Computed values

compound, symmetry, system, functional, remark, result
gas-phase ligand-exchange TS for MoF6 + AlI3 → MoF5I + AlFI2, -, reaction step 1 of 2 on the singlet potential energy surface, ωB97X-V, -, molybdenum–fluorine distance for the bond that the reaction cleaves 2.00 Å; Mo–F Mayer BO (bond cleaved in the reaction) 0.46; aluminum–iodine distance for the bond that the reaction cleaves 2.51 Å; Al–I Mayer BO (bond cleaved in the reaction) 1.01; r(Mo–I) for the bond made in the reaction 3.75 Å; Mayer bond order (MBO) of the Mo–I bond created during the reaction 0.24
boron-doped wurtzite Al0.75Sc0.25N (8.33% of cation sites), -, "(0001) film, -1% biaxial strain, one Al32Sc12B4N48 SQS", r2SCAN+rVV10, -, V per cation 21.83 Å^3; axial ratio c/a 1.577; mean u parameter 0.3811; mean biaxial stress (tension positive) -3.3 GPa
amorphous oxide with a metal composition of In:Ga:Zn = 2:1:1, -, "O atom (bonded to 3 In at 2.04 to 2.14 Å), melt-quench model no. 3, without defects", HSE06 on r2SCAN geometries, such values missed their lab check; a learned potential made the glass, C_Q (e²qQ/h) of ¹⁷O 4.55 MHz
"hydroxylated wurtzite ZnO(10-10), with 3.0 terminal OH, 3.0 bridging OH and 3.0 H2O per nm²", -, surface Zn atom (bonded to 4 O; 1.6 Å below the surface's top heavy atom; one of 8 alike), r2SCAN ΔSCF on r2SCAN+rVV10 geometries, "its calibration, in a metal, may not carry over", "Zn 2p3/2 binding energy (referenced to the vacuum level, calibrated to one measured line) 1026.02 eV"
OH-terminated amorphous HfO2 (6.7 OH nm⁻²), -, "reaction C2H3O2* + H2 → AcOH + H* at a full inhibitor layer of acetic acid (bound by AcOH + OH* → C2H3O2* + H2O; 6.7 per nm²), 1.19 nm² supercell", ωB97M-V//r2SCAN+rVV10, r2SCAN+rVV10 missed its lab check on layers' densities and losses; one patch of a glass that a learned potential made, "reaction energy to the adsorbed products, relative to the separated reactants 1.90 eV; ΔE_rxn (separated reactants → separated products) 2.61 eV; energy required to desorb the gaseous product 0.71 eV"
ZnTe (zinc telluride), -, "tungsten interstitial defect (W_i), at the chemical-potential limit giving the lowest formation energy, Δμ(W) = 0 eV (elemental reference)", r2SCAN+rVV10 with HSE06 band edges, a lower state may be missing; not checked against measurements, formation energy in the +2 charge state with the Fermi level at the valence band maximum 3.50 eV; formation energy in the +1 charge state with the Fermi level at the valence band maximum 4.29 eV; formation energy in the 0 charge state with the Fermi level at the valence band maximum 5.66 eV; formation energy in the -1 charge state with the Fermi level at the valence band maximum 8.09 eV; formation energy in the -2 charge state with the Fermi level at the valence band maximum 9.88 eV; formation energy in the -3 charge state with the Fermi level at the valence band maximum 12.46 eV
Zn/Ta(110) (single adatom), -, -, transition-state theory on PBEsol with r2SCAN+rVV10's prefactor, the same calculation in r2SCAN+rVV10 missed its lab check on barriers, single-path hopping rate in the most favourable direction at 25 °C 3.1e+08 s⁻¹; single-path hopping rate in the most favourable direction at 100 °C 1.5e+09 s⁻¹; single-path hopping rate in the most favourable direction at 250 °C 9.5e+09 s⁻¹; single-path hopping rate in the most favourable direction at 400 °C 2.6e+10 s⁻¹
non-crystalline Ga-Zn oxide of metal composition Ga:Zn = 5:1, -, "O atom (bonded to 3 Ga; 3.20 Å from the defect) at interstitial H (charge -1; as a hydroxyl; nearest metals Ga at 2.3 Å, Zn at 2.8 Å, Ga at 3.0 Å, Ga at 3.1 Å and Ga at 3.1 Å)", r2SCAN, "not checked against measurements; a learned potential made the glass; metals trap two of the electrons, and in HSE06 such forms are almost never as stable as charge +1; without the cell's charged background, about 0.2 eV higher per unit of positive charge; with the core hole its sign may differ", initial-state ΔBE(O 1s) vs. the O mean in the defect-free film 0.38 eV; initial-state O 1s core-level shift (CLS) from the same atom's binding energy in the pristine structure 0.05 eV
Al3Sc, Pm-3m, "free-standing 0.92 nm diameter [100] nanowire, 16 atoms per repeat, as Al12Sc4", RPBE on rescaled r2SCAN geometries, -, density of states at the Fermi level 0.393 states/(eV atom)
low-density amorphous InGaZnO4 (4.75 g/cm³), -, "In atom (bonded to 4 O at 2.01 to 2.07 Å), melt-quench model no. 2, without defects", LAK on r2SCAN geometries, "such values missed their lab check, which had only other elements; a learned potential made the glass", indium-115 quadrupolar coupling C_Q 253 MHz
Si2N2O (disilicon dinitride oxide), Cmc2_1, "hydrogen interstitial defect (H_i), charge state 0, total spin 1/2, point group approx. Cs", HSE06, this charge is never the stable one, total spin population on the H atoms 0.86 electrons; total spin population on the N atoms 0.09 electrons; total spin population on the O atoms 0.06 electrons; total spin population on the Si atoms 0.00 electrons
isolated system of one neutral vanadium atom and one neutral antimony atom, -, "zero of energy at infinitely separated atoms, lowest electronic state obtained", scalar-relativistic r2SCAN, not checked against measurements; r2SCAN's free V atom has a configuration that isn't the lowest in CCSD(T), pair interaction energy at an interatomic distance of 1 Å 166.3 eV; pair interaction energy at an interatomic distance of 1.1 Å 111.4 eV; pair interaction energy at an interatomic distance of 1.2 Å 73.11 eV; pair interaction energy at an interatomic distance of 1.3 Å 47.81 eV; pair interaction energy at an interatomic distance of 1.4 Å 31.13 eV; pair interaction energy at an interatomic distance of 1.5 Å 19.99 eV
gaseous CFI⁻, -, "doublet, anion of: fluoroiodomethylene", ωB97X-D3(BJ), -, ZPE correction 0.094 eV
addition reaction WOF4 + BH3 → WH(BH2O)F4 in the gas phase, -, -, ωB97M-V//ωB97X-D3(BJ), -, Eckart transmission coefficient for the highest-energy transition state at 100 °C 1; Eckart transmission coefficient for the highest-energy transition state at 200 °C 1; Eckart transmission coefficient for the highest-energy transition state at 300 °C 1; Eckart transmission coefficient for the highest-energy transition state at 400 °C 1
isolated system of one neutral calcium atom and one neutral gallium atom, -, "lowest electronic state obtained, classical binary collision, repulsive part of the potential only, calcium on gallium at rest, incident energy in the lab frame", scalar-relativistic r2SCAN, not checked against measurements, nuclear stopping power per unit atomic number density at 157 eV 268 eV Å²; nuclear stopping power per unit atomic number density at 472 eV 462 eV Å²; nuclear stopping power per unit atomic number density at 1575 eV 775 eV Å²; nuclear stopping power per unit atomic number density at 4724 eV 1160 eV Å²
the gas-phase dissociative ionization e⁻ + ScBr2(NH2) → ScBr2 + NH2⁺ + 2 e⁻, -, -, B2GP-PLYP-D3(BJ)//ωB97X-D3(BJ), not checked against measurements, thermodynamic threshold energy at 0 K 15.55 eV